crystal & system & method & remark & coadsorption energy of the two molecules before reaction (negative = bound) [eV] & energy of the separated products relative to the separated reactants [eV] & reaction energy with products still adsorbed, relative to the separated reactants [eV] & desorption energy of the gaseous reaction product [eV] \\
\hline
a-SiO$_{2}$, surface OH number density = 4.1 per nm² & etch step (*O)2SiF2 + HF(g) + H2O(g) → (*O)SiF3 + *OH + H2O(g) (HF breaking the Si-O back bond, with H2O as the proton's relay; once the site has reacted with 1 HF), initial bond lengths at one Si site: Si–F 1.57 and 1.58 Å, Si–O 1.59 and 1.61 Å, cell area 1.45 nm² & ωB97M-V//r²SCAN+rVV10 with a CCSD(T) cluster correction & not checked against measurements; one patch of a glass that a learned potential made; one site of one small amorphous model; the surface is metastable, as it has a lower form & -1.28 & -0.57 & -1.06 & 0.49 \\
Si(100)-(2×1):H with one H on each dimer atom & etch step (*Si)2(*SiH)Si(OH) + H2O(g) + NH3(g) → (*Si)2Si(OH)2 + *SiH2 + NH3(g) (H2O breaking the Si-Si dimer bond, with NH3 as the proton's relay), surface area of 1.18 nm² per cell & ωB97M-V//r²SCAN+rVV10 & not checked against measurements & -0.86 & -1.23 & -1.77 & 0.54 \\